GdLuO₄ in Cm
functional: DFT-PBEsol
mean distance between the gadolinium site and the 7 closest atoms: 2.336 Å